Computed values

Crystal & System & Functional & Remark & Desorption energy of the volatile etch product [eV] \\
\hline
surface site with coordination number 5 on α-AlF3(01-12) & reaction Al(N2H4)* + 3 F* → Al vacancy + AlF3(N2H4)(g) at a top Al atom (originally bonded to 5 F), surface area of 1.92 nm² per cell & rev-vdW-DF2//r2SCAN+rVV10 & not checked against measurements & 5.37 \\
NiCl2 (10-14) & reaction Ni* + 2 Cl* → Ni vacancy + NiCl2(g) at a top Ni atom (originally bonded to 5 Cl), surface area of 1.44 nm² per cell & r2SCAN+rVV10 & not checked against measurements & 3.42 \\
MgCl2(10-14) & reaction MgBr* + Cl* → Mg vacancy + MgClBr(g) at a top Mg atom (originally bonded to 5 Cl), 1.56 nm² cell & r2SCAN+rVV10 & not checked against measurements & 3.31 \\
LaF3(0001) & reaction La(TMEDA)* + 3 F* → La vacancy + LaF3(TMEDA)(g) (TMEDA = tetramethylethylenediamine) at a top La atom (originally bonded to 9 F), 1.33 nm² cell & r2SCAN+rVV10 & not checked against measurements & 5.85 \\
β-ZrF4(100) with one added ZrF4 unit & reaction Zr(acac)* + 3 F* → ZrF3(acac)(g) at the added Zr atom (originally bonded to 6 F), surface area of 1.54 nm² per cell & r2SCAN+rVV10 & not checked against measurements & 2.66 \\
ScF3(100) at its fivefold site & reaction Sc(CH3)2* + F* → Sc vacancy + ScF(CH3)2(g) at a top Sc atom (originally bonded to 5 F), surface area of 1.62 nm² per cell & ωB97M-V//r2SCAN+rVV10 & not checked against measurements; the vacancy's form may be peculiar to r2SCAN+rVV10 & 4.44 \\
a-Al2O3 with 7.2 F/nm² & reaction AlBr2* + F* → Al vacancy + AlFBr2(g) at a top Al atom (originally bonded to 2 O and 2 F), surface area of 1.11 nm² per cell & rev-vdW-DF2//r2SCAN+rVV10 & not checked against measurements; a state may be metastable; one patch of a glass that a learned potential made; the surface is metastable, as it has a lower form & 2.65 \\
(100)-oriented NiO with a clean surface & reaction Ni(CH3COO)2* + 2 H* (on O) → Ni vacancy holding 2 H + Ni(CH3COO)2(g) at a top Ni atom (originally bonded to 5 O), surface area of 1.38 nm² per cell & RPBE//r2SCAN+rVV10 & not checked against measurements; a structure isn't fully relaxed; another spin state is close in energy & 0.56 \\
a-HfO2 with 6.7 F/nm² & reaction Hf(Me2amd)3* + F* → Hf vacancy + HfF(Me2amd)3(g) (Me2amd = N,N'-dimethylacetamidinate) at a top Hf atom (originally bonded to 5 F and 1 O), surface area of 1.19 nm² per cell & rev-vdW-DF2//r2SCAN+rVV10 & not checked against measurements; a state may be metastable; crowded by its periodic images; one patch of a glass that a learned potential made; the surface is metastable, as it has a lower form & 4.11 \\
fluorinated w-ZnO(10-10) (11.9 F/nm²) & reaction Zn(hfac)* + F* → Zn vacancy + ZnF(hfac)(g) at a top Zn atom (originally bonded to 4 F and 1 O), surface area of 1.34 nm² per cell & r2SCAN+rVV10 & not checked against measurements; the surface is metastable, as it has a lower form & 2.63 \\
fluorinated β-phase Ga2O3(010) with 11.6 F per square nanometre & reaction Ga(NMe2)* + 2 F* → Ga vacancy + GaF2(NMe2)(g) at a top Ga atom (originally bonded to 3 F and 2 O), surface area of 1.37 nm² per cell & HSE06-D3(BJ)//r2SCAN+rVV10 & not checked against measurements; the surface is metastable, as it has a lower form & 5.11 \\
surface-fluorinated bixbyite In2O3(111) (F coverage: 3.4 atoms/nm²) & reaction In(hfac)3* → In vacancy + In(hfac)3(g) at a top In atom (originally bonded to 3 O and 3 F), surface area of 1.78 nm² per cell & ωB97M-V//r2SCAN+rVV10 & not checked against measurements; a state may be metastable & 3.48 \\
YF3 (010) & reaction YCl* + 2 F* → Y vacancy + YF2Cl(g) at a top Y atom (originally bonded to 8 F), surface area of 1.66 nm² per cell & RPBE//r2SCAN+rVV10 & not checked against measurements & 3.26 \\
CuCl2(001) & reaction Cu* + 2 Cl* → Cu vacancy + CuCl2(g) at a top Cu atom (originally bonded to 4 Cl), 1.67 nm² cell & r2SCAN+rVV10 & not checked against measurements; a lower magnetic state may exist & 3.57 \\
HfF4(100) carrying one additional HfF4 formula unit & reaction Hf(hfac)2* + 2 F* → HfF2(hfac)2(g) at the added Hf atom (originally bonded to 6 F), surface area of 1.52 nm² per cell & RPBE//r2SCAN+rVV10 & not checked against measurements & -0.41 \\
LaCl3(10-10) & reaction La(py)* + 3 Cl* → La vacancy + LaCl3(py)(g) (py = pyridine) at a top La atom (originally bonded to 8 Cl), 1.96 nm² cell & RPBE//r2SCAN+rVV10 & not checked against measurements & 1.65 \\